First-principles data

When a Na_Al center in α-AlF3 is calculated with DD-RSH-CAM (remark: this charge state isn't settled), the shortest Na–F separation, defect charge 0 is 2.02 Å, the off-centre displacement of the Na atom at charge 0 is 0.00 Å, the shortest Na–F separation, defect charge -1 is 1.95 Å, the off-centre displacement of the Na atom at charge -1 is 0.26 Å, the shortest Na–F separation, defect charge -2 is 2.04 Å and the off-centre displacement of the Na atom at charge -2 is 0.00 Å.